Crystal	Symmetry	Functional	Result
dihafnium silicide (Hf2Si)	I4/mcm, #140	r2SCAN	E_form of the lowest-energy stoichiometric antisite pair 4.97 eV
KLiSe2O7	P-1	r2SCAN	self-trapped hole level depth 2.42 eV; EST(h⁺) 0.967 eV
Na2LiRhH4	I4/mmm	r2SCAN	D_calc 3.08 g/cm^3; formation energy with respect to competing phases 39 meV per atom; cohesive energy 2.67 eV atom⁻¹
PbC2O4	C2/c	r2SCAN+rVV10	V/N 12.9 Å3/atom